Formula; Method; Remark; Result
glassy HfO₂-ZrO₂-Sc₂O₃-Y₂O₃ (17.9 mol% ZrO₂, 7.8 mol% Sc₂O₃ and 3.9 mol% Y₂O₃, balance HfO₂); r²SCAN; a learned potential made the glass; ε_s 21.2
glassy Te₈₅Ge₁₅; r²SCAN+D3; a learned potential made the glass; E_form 0.0873 eV atom⁻¹
glassy S₄₂Se₃₀Sb₂₈; r²SCAN+rVV10; a learned potential made the glass; "mass density 4.173 g cm⁻³; elastic modulus (E) 18.7 GPa; average bond length 2.476 angstrom; E_form -0.0871 eV atom⁻¹"
glassy B₂O₃/Al₂O₃-doped SiO₂ (14.2 mol% B₂O₃ and 4.1 mol% Al₂O₃); r²SCAN+rVV10; a learned potential made the glass; "mass density 2.186 g cm⁻³; elastic modulus (E) 53.5 GPa; average cation coordination number 3.74; average bond length 1.579 angstrom; E_form -2.88 eV atom⁻¹"
glassy Sc₂O₃-HfO₂-La₂O₃ (28.6 mol% Sc₂O₃ and 21.8 mol% La₂O₃, balance HfO₂); r²SCAN+rVV10; a learned potential made the glass; "mass density 6.555 g cm⁻³; elastic modulus (E) 117 GPa; average cation coordination number 6.31; average bond length 2.232 angstrom; E_form -3.76 eV atom⁻¹"
glassy ZnO-B₂O₃-SiO₂ (26.1 mol% SiO₂ and 24.2 mol% B₂O₃, balance ZnO); r²SCAN+rVV10; a learned potential made the glass; "mass density 3.308 g cm⁻³; elastic modulus (E) 58.3 GPa; average cation coordination number 3.74; average bond length 1.705 angstrom; E_form -2.31 eV atom⁻¹"
glassy Nb₂O₅-doped HfO₂ (16.3 mol% Nb₂O₅); r²SCAN+rVV10; a learned potential made the glass; "mass density 7.919 g cm⁻³; elastic modulus (E) 132 GPa; average cation coordination number 6.32; average bond length 2.074 angstrom; E_form -3.46 eV atom⁻¹"
glassy HfO₂-ZrO₂-Ta₂O₅-SiO₂ (30.1 mol% ZrO₂, 5.2 mol% SiO₂ and 3.6 mol% Ta₂O₅, balance HfO₂); r²SCAN+rVV10; a learned potential made the glass; "mass density 7.886 g cm⁻³; elastic modulus (E) 137 GPa; average cation coordination number 6.28; average bond length 2.087 angstrom; E_form -3.61 eV atom⁻¹"
glassy S₇₁Ge₁₉Te₁₀; r²SCAN; a learned potential made the glass; ε_s 7.71
amorphous Si54B46 oxynitride with 11% N; r²SCAN+rVV10; a learned potential made the glass; "mass density 2.097 g cm⁻³; elastic modulus (E) 53.1 GPa; average cation coordination number 3.51; average bond length 1.537 angstrom; E_form -2.53 eV atom⁻¹"
glassy Al₀.₅₈Si₀.₄₂O₁.₁₄N₀.₃₈; r²SCAN with HSE06's shift; a learned potential made the glass; "computed band gap energy by the Tauc method 5.48 eV; refractive index n at λ = 633 nm 1.719"
amorphous Si65Al29Y6 oxynitride with 24% N; HSE06; a learned potential made the glass; computed band gap including tail states 4.79 eV
glassy ZnO-SiO₂-Al₂O₃-Ga₂O₃ (16.7 mol% SiO₂, 7.2 mol% Al₂O₃ and 3.9 mol% Ga₂O₃, balance ZnO); r²SCAN; a learned potential made the glass; ε_s 10.3
glassy HfO₂-SiO₂-BaO (27 mol% SiO₂ and 20 mol% BaO, balance HfO₂); r²SCAN; a learned potential made the glass; ε_s 12.7
amorphous Si89B11 oxynitride with 45% N; r²SCAN with HSE06's shift; a learned potential made the glass; "computed band gap energy by the Tauc method 5.15 eV; refractive index n at λ = 633 nm 1.741"
glassy Se₅₉Ge₂₅Ga₁₆; r²SCAN; a learned potential made the glass; ε_s 13.4
glassy ZrO₂-Al₂O₃-TiO₂ (13.5 mol% TiO₂ and 12.4 mol% Al₂O₃, balance ZrO₂); r²SCAN; a learned potential made the glass; ε_s 20.1
glassy Te₈₈Ge₁₂; r²SCAN+rVV10; a learned potential made the glass; "elastic modulus (E) 19.3 GPa; E_form 0.101 eV atom⁻¹"
amorphous Ta51Al29Nb20 oxide; r²SCAN with HSE06's shift; a learned potential made the glass; "computed band gap energy by the Tauc method 4.49 eV; refractive index n at λ = 633 nm 2.014"
glassy Hf₀.₄₆Al₀.₄₄La₀.₀₅Si₀.₀₅O₁.₆₃N₀.₀₉; r²SCAN; a learned potential made the glass; ε_s 14.9
glassy In₂O₃-SiO₂-SnO₂ (31.2 mol% SiO₂ and 27 mol% SnO₂, balance In₂O₃); r²SCAN+rVV10; a learned potential made the glass; "mass density 5.913 g cm⁻³; elastic modulus (E) 97.5 GPa; average cation coordination number 5.31; average bond length 2.052 angstrom; E_form -2.05 eV atom⁻¹"
glassy Al₀.₄₅Y₀.₂₄Si₀.₁₉Hf₀.₁₂O₁.₂₂N₀.₂₉; r²SCAN; a learned potential made the glass; ε_s 12.1
glassy Zr₀.₅₇Hf₀.₄₃O₁.₀₂N₀.₆₅; r²SCAN with HSE06's shift; a learned potential made the glass; "computed band gap energy by the Tauc method 3.31 eV; refractive index n at λ = 633 nm 2.476"
amorphous 28.2In2O3–47.4ZnO–24.4SnO2 (mol%); r²SCAN; a learned potential made the glass; ε_s 14.9
glassy Te₆₅Sb₂₁Ga₁₄; r²SCAN+rVV10; a learned potential made the glass; "mass density 5.669 g cm⁻³; elastic modulus (E) 23.9 GPa; average coordination number Z 2.81; average bond length 2.799 angstrom; E_form -0.103 eV atom⁻¹"
amorphous Si45Al40Ti15 oxide; r²SCAN+rVV10; a learned potential made the glass; "mass density 2.677 g cm⁻³; elastic modulus (E) 81.8 GPa; average cation coordination number 4.25; average bond length 1.735 angstrom; E_form -3.07 eV atom⁻¹"
glassy HfO₂-ZrO₂-La₂O₃ (33.9 mol% ZrO₂ and 9.3 mol% La₂O₃, balance HfO₂); r²SCAN+rVV10; a learned potential made the glass; "mass density 7.634 g cm⁻³; elastic modulus (E) 126 GPa; average cation coordination number 6.58; average bond length 2.194 angstrom; E_form -3.73 eV atom⁻¹"
glassy Te₄₇Ge₂₉S₂₄; r²SCAN+rVV10; a learned potential made the glass; "mass density 4.612 g cm⁻³; elastic modulus (E) 20.6 GPa; average coordination number Z 2.62; average bond length 2.515 angstrom; E_form -0.0551 eV atom⁻¹"
glassy Zr₀.₁Te₀.₉O₂; r²SCAN with HSE06's shift; a learned potential made the glass; "computed band gap energy by the Tauc method 3.64 eV; refractive index n at λ = 633 nm 2.189"
glassy Si₅₀Se₃₃Ge₁₇; r²SCAN with HSE06's shift; a learned potential made the glass; refractive index n at λ = 1550 nm 3.203
glassy SnO₂-SiO₂-ZnO (30 mol% SiO₂ and 21 mol% ZnO, balance SnO₂); r²SCAN+rVV10; a learned potential made the glass; "mass density 5.081 g cm⁻³; elastic modulus (E) 98.6 GPa; average cation coordination number 4.93; average bond length 1.939 angstrom; E_form -2.08 eV atom⁻¹"
glassy Zr₀.₇Si₀.₂Ti₀.₁O₂; r²SCAN with HSE06's shift; a learned potential made the glass; "computed band gap energy by the Tauc method 4.71 eV; refractive index n at λ = 633 nm 2.052"